| Crystal | Symmetry | Case | Theory | Remark | Result |
|---|---|---|---|---|---|
| monoclinic zirconia | - | substitutional carbon impurity at the oxygen site adjacent to a substitutional aluminum impurity at the zirconium site, charge +3, on the O site with 3 Zr at 2.05 to 2.16 Å, atom: C with 2 O at 1.27 to 1.32 Å and 1 Al at 1.94 Å, part of the defect | r2SCAN ΔSCF | such values missed their lab check | initial-state contribution to the C 1s core-level shift relative to interstitial C in charge state +4 -3.31 eV |
| pristine α-Al2O3(0001) | - | ordered monolayer of the phosphonic acid C11H26NO3P (R-PO(OH)2 → RPO3H* + H*, R = 11-aminoundecyl, H* on a surface anion), 3.41 molecules per square nanometre, with 2 in the computational cell | rev-vdW-DF2 | protons moved, so the layer isn't quite the equation's product; includes a rearrangement of the surface | total number of gauche linkages in the tails 0 per cell; average number of bonds anchoring the adsorbate to the surface 2 per molecule; mean d(O_mol–Al_surf) 1.79 Å |
| V2AlC | P63/mmc | Mg migration by the interstitial mechanism | PBEsol on r2SCAN geometries | not checked against measurements; a structure wasn't relaxed in its final electronic state | barrier to migration parallel to the (001) plane 0.38 eV; upper-bound activation energy for migration in three dimensions 7.16 eV; dissolution energy of Mg at the rate-limiting saddle point (reference: bulk magnesium) 5.02 eV; relative energy of the true interstitial configuration, referenced to the most stable configuration with the atom on a host site 0.18 eV; interstitial migration energy E_m along a path that never takes a substitutional site 0.20 eV |
| Ga2O3 in the amorphous phase | - | Ga atom (with a share of the trapped electrons; neighbours O at 1.87, 1.90 and 1.97 Å; nearest metal Ga at 2.49 Å; 1.63 Å from the defect) at an O vacancy (charge 0; the missing O was bonded to 2 Ga; nearest metals Ga at 1.4 Å, Ga at 1.6 Å, Ga at 2.7 Å, Ga at 3.6 Å and Ga at 3.6 Å) | r2SCAN ΔSCF | not checked against measurements; a learned potential made the glass | Ga 2p BE shift vs. mean Ga BE of the defect-free film -0.31 eV |
| clean AlN(10-10) | - | C atom (in C12H10Co2O6; bonded to O and Co, and to N of the surface; one of 2 alike) of reacted dicobalt hexacarbonyl tert-butylacetylene (rearranged), θ = 0.59 nm⁻² | r2SCAN ΔSCF on r2SCAN+rVV10 geometries | not checked against measurements; other products may be lower; less sure, as electrons probably drifted into a level that the hole pulls down | core-level C 1s binding-energy shift (relative to C bonded to O and Co in gaseous CCTBA, a mean over 6 such atoms) -1.24 eV; final-state (screening) part of the C 1s shift (relative to C bonded to O and Co in gaseous CCTBA, a mean over 6 such atoms) -1.82 eV |
| a single Cr adatom on monolayer WSe2 | - | - | HSE06//r2SCAN+rVV10 | the same calculation in r2SCAN+rVV10 missed its lab check on barriers | hopping barrier along the easiest diffusion direction 0.059 eV |
| GaN (gallium nitride) | - | fluorine interstitial adjacent to a substitutional silicon impurity at the gallium site, charge 0, Cs symmetry, local vibrational mode: the 5th highest of 10 found about its light atoms, mostly of atoms other than the defect's Si and F | DFT (r2SCAN) | further local modes may be missing; may lie within the host's longitudinal optical band | change in harmonic wavenumber when the defect's silicon-28 atom is replaced by silicon-30 -1.7 cm^-1 |
| Ir(C2H4)2(acetylacetonato) complex on Ir(111) pre-dosed with 23.0 B per nm² | - | 1.61 nm² cell, acac: acetylacetonate | rev-vdW-DF2 | this method missed its lab check on clean surfaces; the layer has a lower arrangement that the search missed; the search may have missed a lower arrangement of the layer | energy of adsorption (negative = exothermic) -2.72 eV |
| Ni_4 on hydroxylated m-HfO2(-111) (2.3 terminal and 2.3 bridging OH groups per nm²) | - | prior to any reaction with the substrate | r2SCAN+rVV10 | this method missed its lab check | energy change on going from the flat-lying to the heaped or upright form 0.02 eV |
| reaction ZrCpCl3(g) + 2 SiH3N(CH3)2(g) → ZrSi2(s) + CpH(g) + 2 CH3NCH2(g) + 2 H2(g) + 3 HCl(g) | - | - | optB88-vdW//rev-vdW-DF2 | this method missed its lab check, putting depositions too far uphill | ΔE_elec of reaction 6.65 eV; Gibbs reaction energy at 200 °C, all gases at 1 bar each 3.24 eV; Gibbs reaction energy at 300 °C, all gases at 1 bar each 2.62 eV; Gibbs reaction energy at 400 °C, all gases at 1 bar each 1.99 eV |
| Al0.67Sc0.33N in the flat-layer P6_3/mmc-type hexagonal structure (planarity imposed), 16.7% of cation sites occupied by Y | - | film constrained in plane to the (0001) net of the wurtzite phase, equibiaxial strain +2%, alloy modeled by one Al24Sc16Y8N48 SQS | r2SCAN+rVV10 | not checked against measurements | energy referenced to the wurtzite film 95.6 meV per formula unit |
| IrO2 (iridium oxide) | P42/mnm, no. 136 | substitutional antimony impurity at the oxygen site, chemical potentials bounded by the elemental phases or spontaneous vacancy formation, competing compounds not considered | RPBE on r2SCAN geometries | not checked against measurements | Sb impurity formation energy in the Ir-rich limit, referenced to bulk Sb 5.67 eV; Sb impurity formation energy in the O-rich limit, referenced to bulk Sb 6.58 eV |
| Al(N(CH3)2)2(Me-amd) adsorbed on Al/Cu-terminated η2-CuAl(001) (axes b < c < a) | - | Me-amd: N,N'-dimethylacetamidinate | detailed balance with unit sticking on r2SCAN+rVV10//rev-vdW-DF2 | the same calculation in rev-vdW-DF2 missed its lab check on binding energies | log10(k_d/s⁻¹) for desorption at 200 °C -11.7; log10(k_d/s⁻¹) for desorption at 300 °C -5.7; log10(k_d/s⁻¹) for desorption at 400 °C -1.5 |
| the gas-phase protolysis TiCpCl3 + HCOOH → Ti(HCOO)Cl3 + CpH | - | - | PBE0-D3(BJ)//ωB97X-D3(BJ) | the same calculation in ωB97M-V missed its lab check on transition metals' reaction enthalpies | enthalpy change from reactants to products at 298 K 56.8 kJ/mol |
| single In adatom on bare rutile TiO2(110) | - | prior to any reaction with the substrate | HSE06+D3(BJ)//r2SCAN+rVV10 | the same calculation in r2SCAN+rVV10 missed its lab check; the program warned about an electronic state; depends on the slab's thickness | E_bind vs. free atom (> 0 if bound) 2.39 eV |
| Y2O3 glass | - | one N2 molecule, at one cell's bottleneck, in a ring of 4 Y and 4 O atoms, centred 1.91 Å from the nearest atom of the undisturbed glass, closest contact N to O 2.32 Å | PBE0-D3(BJ) on r2SCAN+rVV10 geometries | not checked against measurements; a learned potential made the glass | E_a for permeation (highest transition state on the easiest route through the glass vs. the free gas) 2.62 eV; migration barrier from the lowest-energy site to the highest saddle point on the most favorable path through the glass 2.29 eV |